* moganite (SiO2) [C2/c], (001) face, 3.4 Å thick film: AM05 electron affinity 3.5 eV; vs measured: SiO2 (amorphous): electron affinity = 0.9 eV (300 K, approximate)
* Sr4Pd8As4BiSbP2 [I4mm]: MACE-MPA-0 (machine-learned potential) formation energy -0.7 eV per atom